{"compound": "ordered Mg0.5Zn0.5Se", "space_group": "P3m1", "system": "(11-20) surface plane, 6.2 Å film", "method": "PBE+D3(BJ)", "remark": "doubtful: it includes the strain energy of another functional's geometry", "γ_surf [J/m2]": 0.6}
{"compound": "bcc indium metal", "system": "(111) surface plane, 9.7 Å film", "method": "DFT-PBEsol", "γ_surf [J/m2]": 0.4, "observed": "In (I4/mmm): mean surface energy 0.63 J/m² (generally measured just below melting point)"}